Calculated properties

r2SCAN meta-GGA run on SrAg4Au2 [Cmmm] (remark: metallic, and in good metals electrons carry most of the heat) finished: bulk over shear modulus = 3.23, longitudinal sound speed = 3.30 km/s, transverse sound speed = 1.54 km/s, mean sound speed = 1.74 km/s, Debye temperature = 187 K, minimum lattice thermal conductivity = 0.47 W/(m K)
r2SCAN meta-GGA run on BaIrPdIn2 [P4/nmm] finished: states at the Fermi level per eV per atom of its element (Ba 5d) = 0.44, states at the Fermi level per eV per atom of its element (Ir 5d) = 0.61, states at the Fermi level per eV per atom of its element (Pd 4d) = 0.21, states at the Fermi level per eV per atom of its element (In 5s) = 0.085, states at the Fermi level per eV per atom of its element (In 5p) = 0.59
r2SCAN meta-GGA run on Zr3ZnAl3 [C2/m] finished: volume = 18.8 Å³ per atom
r2SCAN meta-GGA run on AuCu3-type LuPt3 finished: mean Bader charge (Lu) = 1.76 e, mean Bader charge (Pt) = -0.59 e